First-principles data

When orthorhombic CuSr2O3 (space group No. 71) is calculated with r²SCAN, from the optical spectrum, the plasma energy of the free electrons is 2.52 eV.

When orthorhombic In2Na4H (space group No. 65) is calculated with r²SCAN+rVV10, from the optical spectrum, the plasma energy of the free electrons is 4.14 eV.

When CaMgTl2 (space group Fm-3m) is calculated with r²SCAN, from the optical spectrum, the plasma energy of the free electrons is 5.40 eV.

We ran r²SCAN, from the optical spectrum on trigonal Nb3CsS6 (space group No. 162) and found that its plasma energy of the free electrons is 3.19 eV.

When monoclinic ZnAg2Cl6 (space group No. 5) is calculated with r²SCAN+rVV10, from the optical spectrum, the plasma energy of the free electrons is 2.76 eV.

When CaAu2 (space group P6/mmm) (wavelength: 633, thickness: 10) is calculated with PBEsol, from the optical spectrum, the plasma energy of the free electrons is 5.96 eV.

We ran r²SCAN, from the optical spectrum on CaMgPt2 (space group P4/mmm) and found that its plasma energy of the free electrons is 6.00 eV.

When orthorhombic Zr2NaTe6 (space group No. 25) is calculated with r²SCAN+rVV10, from the optical spectrum, the plasma energy of the free electrons is 4.10 eV.

When CaCo2Si2 (space group I4/mmm) is calculated with r²SCAN, from the optical spectrum, the plasma energy of the free electrons is 4.13 eV.

When Rh3Pt4Cu2 (space group P-3m1) (wavelength: 633, thickness: 10) is calculated with PBEsol, from the optical spectrum, the plasma energy of the free electrons is 6.19 eV.

When CaPb2AuO6 (space group Cmmm) (wavelength: 633, thickness: 200) is calculated with PBEsol, from the optical spectrum, the plasma energy of the free electrons is 2.22 eV.

When tetragonal Nb5TaTe4 (space group No. 123) (wavelength: 633, thickness: 10) is calculated with r²SCAN+rVV10, from the optical spectrum, the plasma energy of the free electrons is 4.12 eV.

We ran r²SCAN, from the optical spectrum on hexagonal Hg2Na (space group No. 191) and found that its plasma energy of the free electrons is 6.49 eV.

When YMgCu4 (space group F-43m) is calculated with r²SCAN, from the optical spectrum, the plasma energy of the free electrons is 4.64 eV.

We ran r²SCAN, from the optical spectrum on tetragonal Tl4K (space group No. 139) and found that its plasma energy of the free electrons is 3.75 eV.

We ran r²SCAN+rVV10, from the optical spectrum on tetragonal Ta3NaO7 (space group No. 119) and found that its plasma energy of the free electrons is 3.91 eV.